Ge on Al's site next to interstitial H in wurtzite AlN in P63mc (charge +1, spin 1/2, about Cs symmetry, nucleus: N with 4 Al at 1.89 to 1.93 Å and 1 H at 2.10 Å, 2.1 Å from the atom with the most spin) was studied in HSE06 (remark: this charge is never the stable one), where its principal component of A(¹⁴N) with the smallest absolute value equals 9.82 MHz, its nitrogen-14 hyperfine interaction tensor eigenvalue with the middle absolute value equals 9.84 MHz, its largest-magnitude principal value of the ¹⁴N hyperfine tensor equals 21.2 MHz and its part of the ¹⁴N hyperfine constant a_iso due to core-electron spin polarization equals -3.38 MHz. B on Ga's site next to Zn on Ga's site in wurtzite GaN in P63mc (charge 0, spin 1/2, about C1 symmetry, nucleus: N with 4 Ga at 1.94 to 1.96 Å, 2.98 Å from the atom with the most spin) was studied in HSE06, where its principal component of A(¹⁴N) with the smallest absolute value equals 2.34 MHz, its nitrogen-14 hyperfine interaction tensor eigenvalue with the middle absolute value equals 2.35 MHz, its largest-magnitude principal value of the ¹⁴N hyperfine tensor equals 9.76 MHz and its part of the ¹⁴N hyperfine constant a_iso due to core-electron spin polarization equals -2.37 MHz. Within HSE06, the P–P complex (P_Si–P_Si) in sinoite (disilicon dinitride oxide) (charge -1, spin 1/2, about C1 symmetry, nucleus: N with 2 Si at 1.71 to 1.74 Å and 1 P at 1.73 Å, 1.73 Å from the atom with the most spin) (remark: this charge is never the stable one) is found to have a principal component of A(¹⁴N) with the smallest absolute value of -0.82 MHz, a nitrogen-14 hyperfine interaction tensor eigenvalue with the middle absolute value of -1.81 MHz, a largest-magnitude principal value of the ¹⁴N hyperfine tensor of 8.21 MHz and a part of the ¹⁴N hyperfine constant a_iso due to core-electron spin polarization of -2.70 MHz.